Calculated properties

Calculations on Au2SiSe3 in Cc with HSE06 hybrid DFT yield a mass per unit volume of 7.043 g/cm³, a mean distance to the closest neighbouring atom of 2.343 Å, a unit cell dimension a of 7.237 Å, a unit-cell edge length b of 12.86 Å, a lattice parameter c of 6.709 Å and an angle between the a and c axes of the conventional cell of 95.44 °.

Calculations on KRhSe2 in R3m (+3% biaxial strain in the (0001) plane, other dimensions held) with DFT (PBEsol) yield a softest optical mode frequency at q = 0 (negative if unstable) of 86.96 1/cm.

With HSE06 hybrid DFT, we obtain for MgB2Se2S2 in Cm (remark: doubtful: it includes the strain energy of another functional's geometry) a mixing energy relative to MgB2S4 and MgB2Se4 in the I4/m structure of 6.564 meV/atom.

With r2SCAN meta-GGA, we obtain for CsVS2 in C2/c (remark: doubtful) a softest optical mode frequency at q = 0 (negative if unstable) of 44.70 1/cm.

Calculations on TbRu2B2 in I4/mmm (-1.5% uniaxial strain along [110], other dimensions held) with PET-OMat-S (machine-learned potential) (remark: without LO-TO splitting) yield a top zone-centre optical mode of 578 1/cm.

Calculations on Nb6TiZr2 in Fmmm with WC yield a DOS within ~0.2 eV of EF of 1.588 states/eV per atom.

With HSE06 hybrid DFT, we obtain for NaO3 in P21 (at 20 GPa) (remark: doubtful: the cell's symmetry or starting geometry may have kept it from a lower structure) a softest optical mode frequency at q = 0 (negative if unstable) of 86.85 1/cm.

With r2SCAN meta-GGA, we obtain for AgBaSi in P63/mmc a ρλ along the c-axis of 52.44 10⁻¹⁶ Ω m².